{"compound": "La2RhSi3", "space_group": "P6/mmm", "system": "Ga_Si, substituted fraction x = 1/12", "method": "optB88-vdW", "electronic density of states near the Fermi level (within about 0.4 eV) [states/eV per atom]": 0.495}
{"compound": "CoCu4", "system": "(0001)-oriented film, t_film ≈ 10 Å, surface ∥ parent {111}_cubic, outermost Cu → Fe", "method": "MS-B86bl", "electronic density of states near the Fermi level (within about 0.2 eV) [states/eV per atom]": 0.738, "spin polarisation near the Fermi level [%]": -57.35, "largest single-site spin moment (m_max) [Bohr magnetons]": 2.841}
{"compound": "FeGeOSe", "space_group": "Pca21", "system": "2D sheet, 2-layer", "method": "rVV10", "remark": "not the ground state; doubtful: the cells may differ in a second way, such as a distortion that only some of them made, so their differences needn't come from the stated change", "computed bandgap [eV]": 0.0}
{"compound": "Cd2PbSSe3Zn", "space_group": "Pm", "method": "PET-OMAD-S (machine-learned potential)", "E_f [eV atom⁻¹]": -0.5}